Simulation summary

formula  space group  theory  result
La2C  Cmce  r²SCAN+rVV10  calculated band gap 0.00 eV
MgMnAu2  P4/mmm  r2SCAN  states at the Fermi level per eV per atom of its element (Mn 3d) 0.36; states at the Fermi level per eV per atom of its element (Au 5d) 0.058
Y8As3Te4Se  R-3m  r²SCAN+rVV10  mean interband ε2 from 800 to 2500 nm 9.9
Ir₂CaGe₂  No. 129  r2SCAN  width of hyperbolic range 0.00 eV; mean interband ε2 from 800 to 2500 nm 37
ScTi2Mo  P4/mmm  r2SCAN  mean Bader basin volume (Sc) 15.0 Å³; mean Bader basin volume (Ti) 16.8 Å³; mean Bader basin volume (Mo) 25.5 Å³
AlZnLa₃  No. 63  r2SCAN  states at the Fermi level per eV per atom of its element (La 5d) 0.72; states at the Fermi level per eV per atom of its element (La 4f) 0.10; states at the Fermi level per eV per atom of its element (Zn 3d) 0.009; states at the Fermi level per eV per atom of its element (Al 3p) 0.38
Mn2CrGeSe6  R3  r2SCAN  mean Bader charge (Mn) 1.18 e; mean Bader charge (Cr) 1.24 e; mean Bader charge (Ge) 0.86 e; mean Bader charge (Se) -0.74 e
Pt₂Rh₅Mo₂  No. 12  r2SCAN  interband ε2 (3 eV) 24; interband ε2 (5 eV) 6.6
ThCaNa₂Se₄  No. 10  r²SCAN+rVV10  electrons per atom (filled shells, Th 6d) 2.3; electrons per atom (filled shells, Th 5f) 0.6; band centre from the valence band top (filled shells, Th 5f) -0.92 eV; electrons per atom (filled shells, Se 4p) 4.9; band centre from the valence band top (filled shells, Se 4p) -1.33 eV
Ca4PdIn3  P4/mmm  r2SCAN  mean Bader charge (Ca) 1.31 e; mean Bader charge (Pd) -1.52 e; mean Bader charge (In) -1.24 e
C₈H₆Cl₂LiN₂O₅  No. 2  r²SCAN+rVV10  mean Bader charge (Li) 0.91 e; mean Bader charge (C) 0.55 e; mean Bader charge (O) -1.25 e; mean Bader charge (N) -1.27 e; mean Bader charge (H) 0.63 e; mean Bader charge (Cl) -0.14 e
Bi₂TiZr₃  No. 71  r2SCAN  shear modulus 27.8 GPa; Young's modulus 76.4 GPa; Poisson ratio 0.38; density 8.92 g/cm³; hydrostatic bulk modulus 101 GPa; universal anisotropy index 4.4
Cu₂Ca₂BaGe₂  No. 166  r2SCAN  colour CIELAB (L*) 74; colour CIELAB (a*) 0.00; colour CIELAB (b*) -3; colour CIELAB (C*) 3
ZnY₄SeS₂  No. 10  r2SCAN  shear modulus 45.1 GPa; Young's modulus 114 GPa; Poisson ratio 0.26; density 5.13 g/cm³; hydrostatic bulk modulus 78.3 GPa; universal anisotropy index 1.1
Fe6Sn23  Fm-3m  r2SCAN  sizes of spin moments (with spin-orbit coupling, Fe) 2.51 μB
LaNiGa11  C2/m  r2SCAN  mean Bader basin volume (La) 23.4 Å³; mean Bader basin volume (Ni) 13.9 Å³; mean Bader basin volume (Ga) 17.7 Å³
germanium oxide  No. 1  r2SCAN  electron density of states mass 0.48 m_e; effective density of conduction states at 300 K 8.3e+18 per cm³; distance to the next conduction band 2.74 eV; hole mass 9.1 m_e; hole density of states mass 10 m_e; effective density of valence states at 300 K 8.5e+20 per cm³
Ga₄CuRh  No. 141  r2SCAN  absorption of a small sphere in water (400 to 700 nm) 19 μm²/μm³; absorption of a small sphere in water (700 to 1350 nm) 2.5 μm²/μm³
Rh₂Y₃Si₂  No. 57  r2SCAN  bulk modulus 102 GPa
Al₃RuSc₄  No. 123  r2SCAN  nearest neighbours (Sc–Ru) 2.77 Å; nearest neighbours (Sc–Al) 2.91 Å
Na₆SbP  No. 187  r²SCAN+rVV10  electron effective mass 0.14 electron masses
MnCr3O8  Cmc21  HSE06  calculated least direct gap 2.16 eV
LiNaCl₂  No. 123  r2SCAN  hole mass (in the ab plane) 2.6 m_e; hole mass (along c) 2.6 m_e
MnMg₃Se₄  No. 215  r²SCAN+rVV10  nearest neighbours (Mn–Se) 2.54 Å; nearest neighbours (Mg–Se) 2.56 Å